Q: What does PBEsol give for YTi2Ru3 (P4/mmm, #123)?
A: The formation energy is -0.5 eV/atom.

Q: What does PBEsol give for MgAgCu2 (I4/mmm, #139)?
A: The formation energy is 0.0 eV/atom.

Task: estimate the r2SCAN+rVV10 result for Pb2SnI6 (R-3m, #166).
Answer: formation energy -0.9 eV/atom

Task: estimate the r2SCAN result for Sc4As3S (Cmmm, #65).
Answer: formation energy -1.8 eV/atom

Q: What does HSE06 give for ScIn2 (P6/mmm) (remark: doubtful: it includes the strain energy of another functional's geometry)?
A: The formation energy is -0.3 eV/atom.

Task: estimate the r2SCAN result for SrAuSn (P6_3/mmc, #194).
Answer: formation energy -0.8 eV/atom

Q: What does r2SCAN give for CuAuZnGeSe4 (I-4, #82)?
A: The formation energy is -0.3 eV/atom.

Q: What does r2SCAN give for Pt2Ni3 (R-3m)?
A: The formation energy is 0.0 eV/atom.

Task: estimate the OFR2 result for CrMn2Ru (Fm-3m, #225) (remark: doubtful).
Answer: formation energy 0.0 eV/atom

Q: What does PET-OMat-S (machine-learned potential) give for Mg2Rh2P (P4/mbm, #127)?
A: The formation energy is -0.6 eV/atom.

Q: What does r2SCAN+D3(BJ) give for Sn3S2Se4 (P-3m1, #164)?
A: The formation energy is -0.5 eV/atom.

Q: What does r2SCAN+SOC give for TiTaMo2 (F-43m, #216)?
A: The formation energy is -0.1 eV/atom.

Task: estimate the revTPSS result for MgSeO4 (I-4, #82).
Answer: formation energy -1.4 eV/atom
In the lab, MgSeO4 (phase not stated) shows a formation enthalpy of -968.51 kJ/mol (298 K).

Q: What does OFR2 give for La3Ni2Au2 (C2/m, #12) (remark: doubtful: it includes the strain energy of another functional's geometry)?
A: The formation energy is -0.6 eV/atom.

Task: estimate the mBEEF result for Mg3HgS2Se2 (Pmm2).
Answer: formation energy -1.2 eV/atom

Task: estimate the PET-OMAD-S (machine-learned potential) result for InAlS2 (I4/mcm, #140).
Answer: formation energy -0.8 eV/atom